DFT results

MgO [Fm-3m], Cl migration by the vacancy mechanism, path: the lowest for long-range travel, on O's site, paired with a vacancy of O, charge +1
functional: r²SCAN
remark: a rival form or path lies close; a doubtful electronic state; not checked against measurements
lowest principal component of the activation elastic dipole tensor, transition state minus the orientation average of the ground state (positive if the crystal expands): 6.2 eV
second-largest eigenvalue of the migration dipole tensor P$_{sad}$ − ⟨P$_{gs}$⟩, ground state averaged over its orientations, positive sign for dilation: 8.7 eV
highest principal value of the activation elastic dipole tensor (saddle point minus orientation-averaged ground state, positive for expansion): 18.8 eV

zinc-blende InP [F-43m], Cu migration by the interstitial mechanism, path: the lowest for long-range travel, charge +1
functional: DD-r2SCAN
remark: the same calculation in r2SCAN missed its lab check
lowest principal component of the activation elastic dipole tensor, transition state minus the orientation average of the ground state (positive if the crystal expands): -1.9 eV
second-largest eigenvalue of the migration dipole tensor P$_{sad}$ − ⟨P$_{gs}$⟩, ground state averaged over its orientations, positive sign for dilation: -0.5 eV
highest principal value of the activation elastic dipole tensor (saddle point minus orientation-averaged ground state, positive for expansion): 0.9 eV

3C-SiC, interstitial gallium (Ga$_{i}$) diffusion, path: the lowest for long-range travel, charge +3
functional: HSE
remark: a rival form or path lies close; not checked against measurements
lowest principal component of the activation elastic dipole tensor, transition state minus the orientation average of the ground state (positive if the crystal expands): -6.5 eV
second-largest eigenvalue of the migration dipole tensor P$_{sad}$ − ⟨P$_{gs}$⟩, ground state averaged over its orientations, positive sign for dilation: 7.0 eV
highest principal value of the activation elastic dipole tensor (saddle point minus orientation-averaged ground state, positive for expansion): 7.0 eV

alpha-quartz SiO2 [P3221], Au migration by the interstitial mechanism, path: the lowest for long-range travel along one line, charge -1
functional: r²SCAN
remark: a rival form or path lies close; not checked against measurements
lowest principal component of the activation elastic dipole tensor, transition state minus the orientation average of the ground state (positive if the crystal expands): -6.4 eV
second-largest eigenvalue of the migration dipole tensor P$_{sad}$ − ⟨P$_{gs}$⟩, ground state averaged over its orientations, positive sign for dilation: 0.2 eV
highest principal value of the activation elastic dipole tensor (saddle point minus orientation-averaged ground state, positive for expansion): 2.7 eV

rutile GeO$_2$ [No. 136], fluorine–vacancy pair moving on the oxygen sublattice, path: the lowest for long-range travel along one line, charge +3
functional: GGA-PBEsol
remark: the pair may not be bound; a rival form or path lies close; not checked against measurements
lowest principal component of the activation elastic dipole tensor, transition state minus the orientation average of the ground state (positive if the crystal expands): -9.0 eV
second-largest eigenvalue of the migration dipole tensor P$_{sad}$ − ⟨P$_{gs}$⟩, ground state averaged over its orientations, positive sign for dilation: 7.0 eV
highest principal value of the activation elastic dipole tensor (saddle point minus orientation-averaged ground state, positive for expansion): 13.5 eV

corundum (Al$_2$O$_3$), interstitial chlorine (Cl$_{i}$) diffusion, path: the lowest for long-range travel, charge +1
functional: r²SCAN
remark: a rival form or path lies close; not checked against measurements
lowest principal component of the activation elastic dipole tensor, transition state minus the orientation average of the ground state (positive if the crystal expands): -16.7 eV
second-largest eigenvalue of the migration dipole tensor P$_{sad}$ − ⟨P$_{gs}$⟩, ground state averaged over its orientations, positive sign for dilation: -2.9 eV
highest principal value of the activation elastic dipole tensor (saddle point minus orientation-averaged ground state, positive for expansion): 13.2 eV

β-Ga$_2$O$_3$ [No. 12], nitrogen–vacancy pair moving on the oxygen sublattice, path: the lowest for long-range travel along one line, charge -1
functional: GGA-PBEsol
remark: a rival form or path lies close; not checked against measurements
lowest principal component of the activation elastic dipole tensor, transition state minus the orientation average of the ground state (positive if the crystal expands): -1.6 eV
second-largest eigenvalue of the migration dipole tensor P$_{sad}$ − ⟨P$_{gs}$⟩, ground state averaged over its orientations, positive sign for dilation: 5.3 eV
highest principal value of the activation elastic dipole tensor (saddle point minus orientation-averaged ground state, positive for expansion): 12.4 eV

c-In$_2$O$_3$, interstitial argon (Ar$_{i}$) diffusion, path: the lowest for long-range travel, charge 0
functional: GGA-PBEsol
remark: not checked against measurements
lowest principal component of the activation elastic dipole tensor, transition state minus the orientation average of the ground state (positive if the crystal expands): -8.9 eV
second-largest eigenvalue of the migration dipole tensor P$_{sad}$ − ⟨P$_{gs}$⟩, ground state averaged over its orientations, positive sign for dilation: 5.5 eV
highest principal value of the activation elastic dipole tensor (saddle point minus orientation-averaged ground state, positive for expansion): 7.5 eV

ZnO, aluminum–vacancy pair moving on the zinc sublattice, path: the lowest for long-range travel within one plane, charge -1
functional: GGA-PBEsol
remark: a rival form or path lies close; not checked against measurements
lowest principal component of the activation elastic dipole tensor, transition state minus the orientation average of the ground state (positive if the crystal expands): -9.4 eV
second-largest eigenvalue of the migration dipole tensor P$_{sad}$ − ⟨P$_{gs}$⟩, ground state averaged over its orientations, positive sign for dilation: -3.8 eV
highest principal value of the activation elastic dipole tensor (saddle point minus orientation-averaged ground state, positive for expansion): -0.6 eV

polar orthorhombic HfO$_2$ [No. 29], sulfur–vacancy pair moving on the oxygen sublattice, path: the lowest for long-range travel along one line, charge +2
functional: GGA-PBEsol
remark: a rival form or path lies close; not checked against measurements
lowest principal component of the activation elastic dipole tensor, transition state minus the orientation average of the ground state (positive if the crystal expands): -1.5 eV
second-largest eigenvalue of the migration dipole tensor P$_{sad}$ − ⟨P$_{gs}$⟩, ground state averaged over its orientations, positive sign for dilation: 8.2 eV
highest principal value of the activation elastic dipole tensor (saddle point minus orientation-averaged ground state, positive for expansion): 13.3 eV

monoclinic ZrO2 [P21/c], Si migration by the interstitial mechanism, path: the lowest for long-range travel within one plane, charge +4
functional: GGA-PBEsol
remark: not checked against measurements
lowest principal component of the activation elastic dipole tensor, transition state minus the orientation average of the ground state (positive if the crystal expands): -18.5 eV
second-largest eigenvalue of the migration dipole tensor P$_{sad}$ − ⟨P$_{gs}$⟩, ground state averaged over its orientations, positive sign for dilation: 4.5 eV
highest principal value of the activation elastic dipole tensor (saddle point minus orientation-averaged ground state, positive for expansion): 14.6 eV

zincblende SiGe, interstitial zirconium (Zr$_{i}$) diffusion, an ordered alloy, path: the lowest for long-range travel, charge 0
functional: HSE
remark: not checked against measurements
lowest principal component of the activation elastic dipole tensor, transition state minus the orientation average of the ground state (positive if the crystal expands): -2.4 eV
second-largest eigenvalue of the migration dipole tensor P$_{sad}$ − ⟨P$_{gs}$⟩, ground state averaged over its orientations, positive sign for dilation: 5.4 eV
highest principal value of the activation elastic dipole tensor (saddle point minus orientation-averaged ground state, positive for expansion): 15.9 eV

C54 TiSi$_2$, palladium–vacancy pair moving on the titanium sublattice, path: the lowest for long-range travel
functional: r²SCAN
remark: a rival form or path lies close; not checked against measurements
lowest principal component of the activation elastic dipole tensor, transition state minus the orientation average of the ground state (positive if the crystal expands): 0.3 eV
second-largest eigenvalue of the migration dipole tensor P$_{sad}$ − ⟨P$_{gs}$⟩, ground state averaged over its orientations, positive sign for dilation: 7.6 eV
highest principal value of the activation elastic dipole tensor (saddle point minus orientation-averaged ground state, positive for expansion): 18.2 eV

Cu, ruthenium–vacancy pair moving on the copper sublattice, path: the lowest for long-range travel
functional: GGA-PBEsol
remark: a rival form or path lies close; this method missed its lab check
lowest principal component of the activation elastic dipole tensor, transition state minus the orientation average of the ground state (positive if the crystal expands): -5.3 eV
second-largest eigenvalue of the migration dipole tensor P$_{sad}$ − ⟨P$_{gs}$⟩, ground state averaged over its orientations, positive sign for dilation: 0.1 eV
highest principal value of the activation elastic dipole tensor (saddle point minus orientation-averaged ground state, positive for expansion): 5.4 eV

Si, interstitial chlorine (Cl$_{i}$) diffusion, path: the lowest for long-range travel, charge +1
functional: DD-r2SCAN
remark: the same calculation in r2SCAN missed its lab check
lowest principal component of the activation elastic dipole tensor, transition state minus the orientation average of the ground state (positive if the crystal expands): -3.8 eV
second-largest eigenvalue of the migration dipole tensor P$_{sad}$ − ⟨P$_{gs}$⟩, ground state averaged over its orientations, positive sign for dilation: 0.3 eV
highest principal value of the activation elastic dipole tensor (saddle point minus orientation-averaged ground state, positive for expansion): 8.7 eV

rock-salt TiN [Fm-3m], Pd migration by the vacancy mechanism, path: the lowest for long-range travel, on Ti's site, paired with a vacancy of Ti
functional: GGA-PBEsol
remark: a rival form or path lies close; not checked against measurements
lowest principal component of the activation elastic dipole tensor, transition state minus the orientation average of the ground state (positive if the crystal expands): 0.0 eV
second-largest eigenvalue of the migration dipole tensor P$_{sad}$ − ⟨P$_{gs}$⟩, ground state averaged over its orientations, positive sign for dilation: 9.4 eV
highest principal value of the activation elastic dipole tensor (saddle point minus orientation-averaged ground state, positive for expansion): 19.3 eV

A-type La$_2$O$_3$, carbon–vacancy pair moving on the oxygen sublattice, path: the lowest for long-range travel within one plane, charge 0
functional: GGA-PBEsol
remark: a rival form or path lies close; not checked against measurements
lowest principal component of the activation elastic dipole tensor, transition state minus the orientation average of the ground state (positive if the crystal expands): -8.9 eV
second-largest eigenvalue of the migration dipole tensor P$_{sad}$ − ⟨P$_{gs}$⟩, ground state averaged over its orientations, positive sign for dilation: -1.5 eV
highest principal value of the activation elastic dipole tensor (saddle point minus orientation-averaged ground state, positive for expansion): 1.9 eV

anatase TiO$_2$ [No. 141], interstitial boron (B$_{i}$) diffusion, path: the lowest for long-range travel, charge +3
functional: HSE
remark: not checked against measurements
lowest principal component of the activation elastic dipole tensor, transition state minus the orientation average of the ground state (positive if the crystal expands): 2.1 eV
second-largest eigenvalue of the migration dipole tensor P$_{sad}$ − ⟨P$_{gs}$⟩, ground state averaged over its orientations, positive sign for dilation: 4.2 eV
highest principal value of the activation elastic dipole tensor (saddle point minus orientation-averaged ground state, positive for expansion): 4.9 eV

Rh, nickel–vacancy pair moving on the rhodium sublattice, path: the lowest for long-range travel
functional: RPBE
remark: the same calculation in PBEsol missed its lab check
lowest principal component of the activation elastic dipole tensor, transition state minus the orientation average of the ground state (positive if the crystal expands): -0.3 eV
second-largest eigenvalue of the migration dipole tensor P$_{sad}$ − ⟨P$_{gs}$⟩, ground state averaged over its orientations, positive sign for dilation: 0.9 eV
highest principal value of the activation elastic dipole tensor (saddle point minus orientation-averaged ground state, positive for expansion): 10.0 eV

GaN, iron–vacancy pair moving on the gallium sublattice, path: the lowest for long-range travel within one plane, charge -3
functional: HSE
remark: a rival form or path lies close; the supercell may bias an open shell's anisotropy; not checked against measurements
lowest principal component of the activation elastic dipole tensor, transition state minus the orientation average of the ground state (positive if the crystal expands): -12.6 eV
second-largest eigenvalue of the migration dipole tensor P$_{sad}$ − ⟨P$_{gs}$⟩, ground state averaged over its orientations, positive sign for dilation: -2.2 eV
highest principal value of the activation elastic dipole tensor (saddle point minus orientation-averaged ground state, positive for expansion): 3.7 eV

C [No. 227], interstitial fluorine (F$_{i}$) diffusion, path: the lowest for long-range travel, charge -1
functional: r²SCAN
remark: depends on the cell's size; a rival form or path lies close; this method missed its lab check
lowest principal component of the activation elastic dipole tensor, transition state minus the orientation average of the ground state (positive if the crystal expands): -28.1 eV
second-largest eigenvalue of the migration dipole tensor P$_{sad}$ − ⟨P$_{gs}$⟩, ground state averaged over its orientations, positive sign for dilation: -1.6 eV
highest principal value of the activation elastic dipole tensor (saddle point minus orientation-averaged ground state, positive for expansion): 23.5 eV

GaAs, interstitial sodium (Na$_{i}$) diffusion, path: the lowest for long-range travel, charge +1
functional: r²SCAN
remark: this method missed its lab check
lowest principal component of the activation elastic dipole tensor, transition state minus the orientation average of the ground state (positive if the crystal expands): -3.1 eV
second-largest eigenvalue of the migration dipole tensor P$_{sad}$ − ⟨P$_{gs}$⟩, ground state averaged over its orientations, positive sign for dilation: 5.3 eV
highest principal value of the activation elastic dipole tensor (saddle point minus orientation-averaged ground state, positive for expansion): 5.3 eV

Ag, ruthenium–vacancy pair moving on the silver sublattice, path: the lowest for long-range travel
functional: GGA-PBEsol
remark: a rival form or path lies close; this method missed its lab check
lowest principal component of the activation elastic dipole tensor, transition state minus the orientation average of the ground state (positive if the crystal expands): -0.1 eV
second-largest eigenvalue of the migration dipole tensor P$_{sad}$ − ⟨P$_{gs}$⟩, ground state averaged over its orientations, positive sign for dilation: 0.3 eV
highest principal value of the activation elastic dipole tensor (saddle point minus orientation-averaged ground state, positive for expansion): 7.8 eV

AlN, interstitial chromium (Cr$_{i}$) diffusion, path: the lowest for long-range travel within one plane, charge +3
functional: GGA-PBEsol
remark: a rival form or path lies close; the supercell may bias an open shell's anisotropy; not checked against measurements
lowest principal component of the activation elastic dipole tensor, transition state minus the orientation average of the ground state (positive if the crystal expands): -3.5 eV
second-largest eigenvalue of the migration dipole tensor P$_{sad}$ − ⟨P$_{gs}$⟩, ground state averaged over its orientations, positive sign for dilation: 8.3 eV
highest principal value of the activation elastic dipole tensor (saddle point minus orientation-averaged ground state, positive for expansion): 11.1 eV

β-Si$_3$N$_4$ [No. 176], interstitial iron (Fe$_{i}$) diffusion, path: the lowest for long-range travel along one line, charge 0
functional: GGA-PBEsol
remark: the supercell may bias an open shell's anisotropy; not checked against measurements
lowest principal component of the activation elastic dipole tensor, transition state minus the orientation average of the ground state (positive if the crystal expands): -1.3 eV
second-largest eigenvalue of the migration dipole tensor P$_{sad}$ − ⟨P$_{gs}$⟩, ground state averaged over its orientations, positive sign for dilation: 1.7 eV
highest principal value of the activation elastic dipole tensor (saddle point minus orientation-averaged ground state, positive for expansion): 8.1 eV

HfSiO$_4$ [No. 141], interstitial gallium (Ga$_{i}$) diffusion, path: the lowest for long-range travel along one line, charge +3
functional: r²SCAN
remark: not checked against measurements
lowest principal component of the activation elastic dipole tensor, transition state minus the orientation average of the ground state (positive if the crystal expands): 0.1 eV
second-largest eigenvalue of the migration dipole tensor P$_{sad}$ − ⟨P$_{gs}$⟩, ground state averaged over its orientations, positive sign for dilation: 2.9 eV
highest principal value of the activation elastic dipole tensor (saddle point minus orientation-averaged ground state, positive for expansion): 3.3 eV

Ru, interstitial boron (B$_{i}$) diffusion, path: the lowest for long-range travel along one line
functional: RPBE
remark: the same calculation in PBEsol missed its lab check
lowest principal component of the activation elastic dipole tensor, transition state minus the orientation average of the ground state (positive if the crystal expands): -12.2 eV
second-largest eigenvalue of the migration dipole tensor P$_{sad}$ − ⟨P$_{gs}$⟩, ground state averaged over its orientations, positive sign for dilation: 11.0 eV
highest principal value of the activation elastic dipole tensor (saddle point minus orientation-averaged ground state, positive for expansion): 11.0 eV

Ge, interstitial fluorine (F$_{i}$) diffusion, path: the lowest for long-range travel, charge -1
functional: r²SCAN
remark: this method missed its lab check
lowest principal component of the activation elastic dipole tensor, transition state minus the orientation average of the ground state (positive if the crystal expands): -5.2 eV
second-largest eigenvalue of the migration dipole tensor P$_{sad}$ − ⟨P$_{gs}$⟩, ground state averaged over its orientations, positive sign for dilation: 4.4 eV
highest principal value of the activation elastic dipole tensor (saddle point minus orientation-averaged ground state, positive for expansion): 4.4 eV

B31 NiSi, interstitial oxygen (O$_{i}$) diffusion, path: the lowest for long-range travel along one line
functional: GGA-PBEsol
remark: a rival form or path lies close; not checked against measurements
lowest principal component of the activation elastic dipole tensor, transition state minus the orientation average of the ground state (positive if the crystal expands): -5.8 eV
second-largest eigenvalue of the migration dipole tensor P$_{sad}$ − ⟨P$_{gs}$⟩, ground state averaged over its orientations, positive sign for dilation: -1.8 eV
highest principal value of the activation elastic dipole tensor (saddle point minus orientation-averaged ground state, positive for expansion): 6.7 eV

fluorite-type CoSi$_2$ [No. 225], phosphorus–vacancy pair moving on the silicon sublattice, path: the lowest for long-range travel
functional: GGA-PBEsol
remark: not checked against measurements
lowest principal component of the activation elastic dipole tensor, transition state minus the orientation average of the ground state (positive if the crystal expands): -3.2 eV
second-largest eigenvalue of the migration dipole tensor P$_{sad}$ − ⟨P$_{gs}$⟩, ground state averaged over its orientations, positive sign for dilation: -1.4 eV
highest principal value of the activation elastic dipole tensor (saddle point minus orientation-averaged ground state, positive for expansion): 16.2 eV

HfZrO4 [Pc], Ti migration by the interstitial mechanism, an ordered alloy, path: the lowest for long-range travel along one line, charge +2
functional: HSE
remark: depends on the cell's size; a change of spin could lower the barrier; a rival form or path lies close; the supercell may bias an open shell's anisotropy; not checked against measurements
lowest principal component of the activation elastic dipole tensor, transition state minus the orientation average of the ground state (positive if the crystal expands): -11.8 eV
second-largest eigenvalue of the migration dipole tensor P$_{sad}$ − ⟨P$_{gs}$⟩, ground state averaged over its orientations, positive sign for dilation: 1.1 eV
highest principal value of the activation elastic dipole tensor (saddle point minus orientation-averaged ground state, positive for expansion): 23.4 eV

Si$_2$N$_2$O [No. 36], interstitial hydrogen (H$_{i}$) diffusion, path: the lowest for long-range travel along one line, charge -1
functional: GGA-PBEsol
remark: a rival form or path lies close; not checked against measurements
lowest principal component of the activation elastic dipole tensor, transition state minus the orientation average of the ground state (positive if the crystal expands): -6.7 eV
second-largest eigenvalue of the migration dipole tensor P$_{sad}$ − ⟨P$_{gs}$⟩, ground state averaged over its orientations, positive sign for dilation: -2.4 eV
highest principal value of the activation elastic dipole tensor (saddle point minus orientation-averaged ground state, positive for expansion): -0.4 eV